Zr2S3Se, P_{S} center (site 1 of 3) in a sheet, 1 out of 18
functional: HSE
remark: doubtful: it includes the strain energy of another functional's geometry
ΔE_sub: 3.0 eV

(10-10)-oriented RhAl2 surface (space group P-62m, hexagonal), 12.3 Å thick film
functional: r2SCAN+SOC
electronic density of states near the Fermi level (within about 0.2 eV): 0.408 states/eV per atom